Simulation summary

Task: estimate the HSE06 result for SrTiH₄ [R3̄m, #166].
Answer: cell volume per atom 11 Å³ per atom

Q: What does MACE-MPA-0 (machine-learned potential) give for Ti₂W₂C₃ [R3m, #160]?
A: The Voigt–Reuss–Hill shear modulus is 84.22 GPa, the Young's modulus (Voigt–Reuss–Hill average) is 227.5 GPa, the C11 is 453.9 GPa, the C12 is 182.8 GPa, the C13 is 154.6 GPa and the C33 is 403.3 GPa.

Q: What does evGW0@r2SCAN give for ZrTeSe₄ [C2/m, #12] (+3% (100) biaxial strain)?
A: The calculated E_g is 1.0 eV.

Task: estimate the MS-B86bl result for SnWSSe3 [Pm] (remark: doubtful: it includes the strain energy of another functional's geometry).
Answer: formation energy -0.2 eV/atom

Task: estimate the PBEsol result for Nd2Ru2Al2C [C2/m].
Answer: crystal density 7.125 g cm⁻³, mean nearest-neighbour distance 2.275 angstrom, lattice parameter a 10.91 angstrom, cell length b 4.218 angstrom, c 7.297 angstrom and angle β between the conventional lattice vectors a and c 129.4 °

Q: What does r²SCAN give for Ca₂Pt₂Al [Immm, #71]?
A: The formation energy is -1.1 eV/atom.

Q: What does RPA@PBEsol give for MnWN₂ [P6₃/mmc, #194] (remark: doubtful: it includes the strain energy of another functional's geometry)?
A: The formation energy is -0.3 eV/atom.

Q: What does HSE06 give for Fe₅Pt₄Ni [P4/mmm, #123] (+0.75% uniaxial strain parallel to [001])?
A: The calculated E_g is 0.0 eV.

Q: What does N12 give for SrAu₄In₂ [I4/mmm, #139]?
A: The average DOS within approximately ±0.2 eV of the Fermi level is 0.306 states/eV per atom.

Task: estimate the PBEsol result for MoIn₂SbO₈ [Cmmm, #65].
Answer: cell volume per atom 12 Å³ per atom

Q: What does vdW-DF give for IrTeBr [P3m1]?
A: The hole effective mass (harmonic mean over directions) is 1.133 m0, the Voigt–Reuss–Hill shear modulus is 14.33 GPa, the Young's modulus (Voigt–Reuss–Hill average) is 36.63 GPa, the C11 is 84.38 GPa and the C12 is 25.92 GPa.

Task: estimate the r²SCAN result for Ta₆NiAl [Pm3̄, #200].
Answer: average DOS within approximately ±0.2 eV of the Fermi level 1.278 states/eV per atom, Voigt–Reuss–Hill shear modulus 89.45 GPa, Young's modulus (Voigt–Reuss–Hill average) 233.4 GPa, C11 371.7 GPa, C12 112.8 GPa and C44 69.58 GPa

Q: What does vdW-DF-cx give for Pb₂HgSeTe₂ [Imm2, #44]?
A: The cell volume per atom is 30 Å³ per atom.

When unstrained Mo6Co7 (μ, R-3m) is measured, a = 4.762, c = 25.61 Å.
Task: estimate the r²SCAN result for Mo₆Co₇ μ phase (+1.6% uniaxial strain parallel to [0001]).
Answer: lattice parameter a 4.735 angstrom, c 25.96 angstrom, crystal density 9.763 g cm⁻³, mean nearest-neighbour distance 2.477 angstrom, d_min(Co–first shell) 2.344 angstrom and longest Co–X distance (X = first-shell neighbor) 2.841 angstrom

Q: What does PBEsol give for RbZn₂Br₅ [C2, #5]?
A: The Debye temperature from elastic constants is 106.0 K.

Task: estimate the optPBE-vdW result for KNbS3 [Amm2] (remark: doubtful: it relaxed to a cell whose proportions differ from the given one's by over 8%).
Answer: cell volume per atom 25 Å³ per atom

Task: estimate the r²SCAN result for Mn₆FeGaC₂ [Fm3̄m, #225].
Answer: total magnetic moment per atom 2.2 μB/atom

Task: estimate the PET-OMat-S (machine-learned potential) result for Os₃Al [Fm3̄m, #225].
Answer: formation energy 0.2 eV/atom

Q: What does TASK give for V₃Pd₇ [C2/m, #12] (moments aligned ferromagnetically)?
A: The total magnetic moment per atom is 0.7 μB/atom.

Task: estimate the PBEsol result for Ca₃Ni₂O₅ [Cmmm, #65].
Answer: total magnetic moment per atom 0.1 μB/atom

Task: estimate the rev-vdW-DF2 result for TiPt₂S₆ [R3̄, #148] (external pressure of 1.5 GPa).
Answer: hole effective mass (harmonic mean over directions) 0.606 m0

Q: What does r2SCAN+D3(BJ) give for GeF₄ (germanium tetrafluoride) [I4̄3m, #217] (external pressure of 2 GPa)?
A: The onset of the high-absorption region (α ≥ 10/μm) is 6.556 eV, the reflectivity R(λ = 589 nm) is 3.329 %, the refractive index n (λ = 589 nm) is 1.446, the 589 nm extinction coefficient is 0.000, the refractive index n (λ = 193 nm) is 1.734 and the 193 nm extinction coefficient is 0.098.

Q: What does optPBE-vdW give for Fe₇Co₂ [P3̄m1, #164] ((0001)-plane biaxial strain: +1.5%, cell clamped out of plane)?
A: The total magnetic moment per atom is 2.4 μB/atom.

Task: estimate the r²SCAN result for Mg₂AlSbN₄ [Pmn2₁, #31].
Answer: calculated minimum direct band gap 2.262 eV